1. Al_Ge or Al_Si at the SiO2/Si0.5Ge0.5(001) interface, 1.62×10¹⁴ per cm²: HSE06 (remark: an idealized interface; this method failed its lab check) interfacial segregation energy relative to bulk Si0.5Ge0.5 -0.93 eV
2. substitutional Al on the Ga site at the Pt(311)/GaN(10-10) interface, 0.67×10¹⁴ per cm²: r2SCAN (remark: an idealized interface; this method failed its lab check on Si and Ge) interfacial segregation energy relative to bulk GaN -0.06 eV, ΔΦ_Bn (doped − undoped) 0.01 eV
3. Te-doped Ti5Si3(0001)/Si(111) interface (Te on Si site), 1.95×10¹⁴ per cm²: HSE06 (remark: another sort of site lies lower; the contact is strongly strained; the reference site may not be converged; a lone dopant may differ; an idealized interface; the same calculation in r2SCAN failed its lab check) impurity energy at the interface relative to the Si interior -2.39 eV, interfacial segregation energy relative to bulk Ti5Si3 -0.82 eV, partitioning energy (bulk Ti5Si3 minus bulk Si) -1.57 eV
4. Fe_Al or Fe_Ga at the Al0.25Ga0.75As/GaAs(001) interface, 1.56×10¹⁴ per cm²: HSE06 interfacial segregation energy relative to bulk GaAs -0.01 eV, interfacial segregation energy relative to bulk Al0.25Ga0.75As -0.01 eV, ΔE for solute transfer (bulk GaAs → bulk Al0.25Ga0.75As) 0.00 eV, change in the band offsets of Al0.25Ga0.75As relative to GaAs 0.01 eV
5. Ge dopant on the interfacial Ga site of the NiAl(001)/GaAs(001) contact, 0.78×10¹⁴ per cm²: r2SCAN (remark: the reference site may not be converged; an idealized interface; this method failed its lab check on Si and Ge) interfacial segregation energy relative to bulk GaAs -0.61 eV
6. Pt_Ni at the NiSi2(001)/Si(001) interface, 1.69×10¹⁴ per cm²: HSE06 (remark: this method puts another site lower; an idealized interface; the same calculation in r2SCAN failed its lab check) interfacial segregation energy relative to bulk NiSi2 -0.02 eV, ΔΦ_Bn (doped − undoped) -0.05 eV
7. B_Al or B_Ga at the Al0.5Ga0.5As/GaAs(001) interface, 0.78×10¹⁴ per cm²: r2SCAN interfacial segregation energy relative to bulk GaAs 0.00 eV, interfacial segregation energy relative to bulk Al0.5Ga0.5As -0.05 eV, change in the band offsets of Al0.5Ga0.5As relative to GaAs 0.00 eV
8. Sn in place of Si at the interface of WSi2(110) on Si(001), 1.12×10¹⁴ per cm²: HSE06 (remark: an idealized interface; the same calculation in r2SCAN failed its lab check) impurity energy at the interface relative to the Si interior -0.49 eV, interfacial segregation energy relative to bulk WSi2 -2.20 eV, partitioning energy (bulk WSi2 minus bulk Si) 1.71 eV, ΔΦ_Bn (doped − undoped) -0.04 eV